[r2SCAN+rVV10] Sn4SiGe3O16 [Immm]: conduction-band effective mass = 0.24 m₀
[DFT-PBEsol] Al₂B₂P₃N [Fmm2, no. 42]: transverse acoustic velocity v_T in polycrystalline form = 5.342 km s⁻¹, Θ_D (elastic) = 744.0 K
[rigid-ion Morse (force field)] lithium metagermanate (110) [Cmc2₁, no. 36], 4.8 Å thin film: specific surface energy = 0.86 J/m²
[DFT-PBEsol] GaAl₆N₇ [R3m, no. 160]: shear modulus (VRH average) = 117.1 GPa, Hill Young's modulus E_H = 294.1 GPa, single-crystal elastic constant C11 = 397.5 GPa, single-crystal elastic constant C12 = 120.3 GPa
[r2SCAN+rVV10] tin disulfide [I4₁/amd, no. 141], Sb substitutional on Sn, 1/8 substitution (remark: doubtful: it includes the strain energy of another functional's geometry): substitution energy E_sub = 1.19 eV
[DFT-r2SCAN] LaAu [Cmcm], Cu substituting for Au, under -0.5% of biaxial strain in the (001) plane, 1 in 12: average DOS within approximately ±0.4 eV of the Fermi level = 0.742 states/eV per atom
[vdW-DF-C09] alpha-PbO [P4/nmm], sheet, 4 layers: IP = 4.08 eV
[DFT-PBEsol] molybdenum mononitride [P6₃/mmc, no. 194] (remark: doubtful: the average over energy may be far from the value at the Fermi level itself, and can even change the other way): average DOS within approximately ±0.4 eV of the Fermi level = 0.412 states/eV per atom
[HSE06@PBE] CdHgZnS₃ (112̄0) [P3m1, no. 156], 8.0 Å thin film: electron affinity = 4.15 eV
[DFT-PBEsol] Ta₂NbC₃ [I4/mmm, no. 139], P substitutional on C (next to 4 Nb and 2 Ta), 1/15 substitution: average DOS within approximately ±0.4 eV of the Fermi level = 0.335 states/eV per atom
[PET-OMat-S (machine-learned potential)] NaLiSb₂Se₄ (010) [Cm, no. 8], 5.7 Å thin film: specific surface energy = 0.08 J/m²
[DFT-PBE] rutile chromium dioxide (100) [P4₂/mnm, no. 136], 6.7 Å thin film: average DOS within approximately ±0.2 eV of the Fermi level = 0.428 states/eV per atom, DOS spin polarization near E_F = 99.99 %, highest spin moment of any atom = 2.358 μB